Simulation summary

We ran r²SCAN-D4//ωB97X-D3(BJ) on gaseous FeCpCl(CO)⁻ (quartet, anion of: carbonylchloro(cyclopentadienyl)iron) (remark: a ground state's spin is unsure) and found that its electronic energy of the doublet relative to the quartet is -0.25 eV.

We ran PBEsol at r²SCAN's lattice on a pair made of antisite silicon on the carbon sublattice and a vanadium-on-silicon substitution in 4H-silicon carbide (#186) (4H host, defect with charge +1 and trigonal C3v symmetry) and found that its mean distance from Si to 3 Si neighbours (for the defect's Si) is 2.211 Å.

We ran RPBE//r²SCAN+rVV10 on the reaction In (adatom) + Si (top layer) → In (top layer) + Si (adatom) (incorporation of an adatom) on clean strained Si(001)-(2×1), ε_∥ = −3.0% (slab model with a 2.22 nm² lateral cell) (remark: not checked against measurements; includes a rearrangement of the surface) and found that its incorporation energy (negative if favourable) is 1.04 eV.

We ran r²SCAN+rVV10 on a Cl atom (in C3H8ClOSi; bonded to Si; accepting an H bond from O) of the adsorbed product of the step O-Si(nPr)Cl2* + H2O → O-Si(nPr)Cl(OH)* + HCl (earlier: Si(nPr)Cl3 binds at O-H and loses Cl as HCl) on amorphous SiO2 bearing 4.1 OH groups per square nanometer (coverage = 0.69/nm2) (remark: one small patch, and a learned potential made the glass; the surface is metastable, as it has a lower form; the product may have lower forms) and found that its bond length Cl-Si is 2.10 Å, its hydrogen-bond length from H to its acceptor (accepted from O) is 2.19 Å and its height above the adsorbate-free surface's top heavy atom is -0.4 Å.

When the reaction PH3(g) → PH2* + H* (dissociative adsorption) at the two atoms of one dimer (bare Si and bare Si) on clean Si(001)-(2×1) with one Sn atom in the nearest equivalent top-layer site not bonded to the reaction site (slab model with a 2.36 nm² lateral cell) is calculated with r²SCAN+rVV10 (remark: the adsorbed state is at another site), the zero-point correction to the activation barrier (from the adsorbed state) is -0.09 eV and the zero-point correction to the adsorption energy before reaction is 0.09 eV.

We ran r²SCAN on r²SCAN+rVV10 geometries on the reaction Al-O + H2O → Al-OH + H-O of one molecule with one Al-O bond in amorphous Al3O3N network (one site selected as typical, initial bond length 1.72 Å, attacked Al linked to 3 O and 1 N, leaving-group O to 3 Al at 109° and 144° to the bond being broken) (remark: barely checked against measurements; a learned potential made the glass; other bonds change too; probably about 0.2 eV too low, to judge by coupled cluster on molecules; the search is unsure in glasses with a metal; the attacked bond doesn't fully break; includes a lasting rearrangement of the glass) and found that its transition-state energy (relative to the free gas and the empty glass) is 1.67 eV.

When a hydroxyl's O at interstitial H (charge -1; with two electrons trapped on metals) in amorphous form of In2O3 is calculated with LAK on r²SCAN geometries (remark: such values missed their lab check; a learned potential made the glass; most sites may ionize in a larger cell; some sites aren't minima in HSE06; most sites include a lasting rearrangement of the glass; most sites are probably less stable than at charge +1), the size of the quadrupole coupling C_Q of ¹⁷O (mean over 16 sites) is 5.24 MHz, the size of the quadrupole coupling C_Q of ¹⁷O (lowest of 16 sites) is 3.71 MHz, the size of the quadrupole coupling C_Q of ¹⁷O (highest of 16 sites) is 6.80 MHz and the scatter (1σ) of the size of the quadrupole coupling C_Q of ¹⁷O (over 16 sites) is 0.96 MHz.

When a B atom (bonded to 3 Br, and to 3 Cu of the surface) of intact adsorbed BBr3 on bare Cu(111) (coverage 1.14 per nm²) is calculated with PBEsol ΔSCF on r²SCAN+rVV10 geometries (remark: its lab check passed, but had no case like this; at best metastable, as a reacted form is lower), the core-level B 1s binding energy (from the Fermi level, calibrated to one measured line) is 191.59 eV.

We ran rev-vdW-DF2 on the dissociation of Al(N(CH3)2)(Me-amd)* into Al(Me-amd)* and N(CH3)2* on Al/Sc-terminated Al3Sc(111) (Me-amd: N,N'-dimethylacetamidinate) and found that its Al-N distance in the transition state (breaking bond) is 2.63 Å, its magnitude of the transition state's imaginary frequency (rigid slab) is 100 cm-1, its net Bader charge on the adsorbate in the transition state is -0.68 e and its zero-point correction to the forward barrier is -0.03 eV.

When a stack of α-In2Se3-type In2S3 (fourfold side up), α-In2Se3-type In2S3 (fourfold side down) and α-In2Se3-type In2S3 (fourfold side down) (bottom to top) in AcBbA BaAcB AbBcA stacking (registry given bottom first, anions in caps) is calculated with LDA (remark: not checked against measurements; rough, as the gap is nearly or fully closed; the LDA lacks long-range dispersion), the interlayer binding energy (per interface) is 9.73 meV/Å².

When a Si atom (bonded to 4 O at 1.59 to 1.71 Å; 2.1 Å from the defect's centre; 1.6 Å into the amorphous SiO2 from the interface) at an O vacancy (charge +2; 0.3 Å into the amorphous HfO2 from the interface) in a stack of a-HfO2 on a-SiO2 is calculated with HSE06 ΔSCF (remark: atoms' shifts narrowly missed their lab check; one small model of the interface; includes a wider rearrangement of the stack; atoms move off their sites; the frozen core made Si's shifts 12% too large in test molecules), the core-level Si 2p binding-energy shift (relative to the mean line inside the amorphous SiO2 without the defect) is 1.58 eV.

We ran r²SCAN-D4/SMD//B3LYP-D4 on the aqueous cleavage of the Sn-O bond of Sn(OH)3-OSn(OH)3 (a cluster model of SnO2) by oxalic acid (3 further explicit waters, etchant at 1 mol/L, a path on which the metal first binds the new group) (remark: this method missed its lab check; the change with temperature is unreliable; rough, as its top isn't a saddle; the metal has fewer neighbors than in many solids, so may react far more easily than its film; the metal may hold too few waters; ωB97M-V's barriers on metals are below measured ones; forms with a further bridge, which can be much lower, were left out) and found that its log10 of the Eyring rate per bond in s⁻¹ (80 °C, 1 mol/L of etchant) is 4.4.

When (Mg, Sn)-codoped AlN in the rocksalt structure (4.17% and 4.17% of cation sites, respectively) (zero stress, one Al44Mg2Sn2N48 special quasirandom structure (SQS)) is calculated with r²SCAN+rVV10, the effective coordination number of N is 5.9 and the mean bond length of N is 2.033 Å.

When the gas-phase dissociation SiI(OMe) → Si(OMe) + I is calculated with PBE0-D3(BJ)//ωB97X-D3(BJ) (remark: not checked against measurements), the bond dissociation energy at 0 K is 3.19 eV.

We ran r²SCAN+rVV10 on the SnS2-on-GaSe bilayer (parallel, AbbA BcA → AbbA CaB sliding) (atomic planes listed from the bottom, A/B/C for anions, layers strained to share one in-plane unit cell) (remark: not checked against measurements) and found that its sliding barrier (out of AbbA BcA stacking) is 17.57 meV per unit cell, its sliding barrier per area (out of AbbA BcA stacking) is 1.479 meV/Å² and its sliding barrier (out of AbbA CaB stacking) is 12.11 meV per unit cell.

We ran r²SCAN+rVV10 on Zn and Hf co-doped wurtzite GaN (8.33% and 8.33% of cation sites, respectively) (zero stress, one Ga40Zn4Hf4N48 special quasirandom structure (SQS)) and found that its volume per cation site is 23.30 Å³, its c/a ratio is 1.612 and its mean internal parameter u is 0.3798.

We ran r²SCAN+rVV10 on Al0.75Sc0.25N:Y (16.7 cat%), layered hexagonal structure with the layers fixed flat (+1% biaxial strain relative to the wurtzite phase's (0001) plane, one Al28Sc12Y8N48 SQS cell) (remark: not checked against measurements) and found that its lattice constant a is 3.385 Å and its lattice constant c is 4.602 Å.

When the reaction Ru(EtCp)(dmpd)* + O* → Ru(cyclo[C(CH2CH3)CCHCHCH])(dmpd)* + OH* on Ru(10-15) (dmpd: 2,4-dimethylpentadienyl) is calculated with RPBE//rev-vdW-DF2 (remark: this method puts whole depositions too far uphill), the reaction energy (each species adsorbed separately) is -0.46 eV.

When the elementary step Mo(CH2CHCHCH2)3* + * → Mo(CH2CHCHCH2)2* + CH2CHCHCH2* on Mo(110) is calculated with rev-vdW-DF2 (remark: this method puts whole depositions too far uphill), the reaction energy (each species adsorbed separately) is -0.90 eV.

We ran B2GP-PLYP-D3(BJ)//ωB97X-D3(BJ) on the gas-phase dissociative ionization e⁻ + Zr(MeCp)(OMe) → Zr(MeCp) + OCH3⁺ (rearranged) + 2 e⁻ (remark: not checked against measurements; a ground state's spin is unsure; an electronic state is unsure) and found that its thermochemical threshold energy at 0 K is 12.70 eV.

When NH2 adsorbed on single-layer MoS2 without a substrate (molecular adsorption, coverage 0.72 nm⁻²) is calculated with rev-vdW-DF2//r²SCAN+rVV10 (remark: not checked against measurements), the adsorption energy (negative if bound) is -0.23 eV.

We ran r²SCAN ΔSCF on a Zn atom (neighbours O at 2.01, 2.04, 2.05, 2.17 and 2.18 Å; nearest metal In at 2.98 Å) in amorphous In-Ga-Zn-O (In:Ga:Zn = 10:1:1) (undefected host, quenched structure no. 2) (remark: not checked against measurements; a learned potential made the glass) and found that its core-level Zn 2p binding-energy shift (relative to its element's mean in the defect-free film) is 0.19 eV.

When Si-terminated CoSi2(111) with an adlayer of N atoms (slab area 1.12 × 10⁻¹⁴ cm² per cell) is calculated with r²SCAN+rVV10//rev-vdW-DF2 (remark: not checked against measurements; the surface itself rearranges; may be too high, as it was run without spin; may be far too high, as forms that rebuild the surface were set aside), the mean formation energy per adsorbate (13.5 per nm², against N2(g)) is -0.40 eV.

We ran r2SCAN on amorphous indium zinc oxide (2:1 In:Zn) with one O replaced by N (charge +1, as N bonded to an O, with O bonded to Zn at 1.92 Å, In at 2.23 Å, and N bonded to In at 2.21 Å, In at 2.21 Å, In at 2.25 Å) (remark: a learned potential made the glass; in a larger cell the conduction band may take its electrons) and found that its O-N bond length is 1.501 Å, its highest harmonic wavenumber of the defect's atoms, with the host held is 791 cm-1, its Bader charge of that O is -0.89 e and its Bader charge of that N is -0.88 e.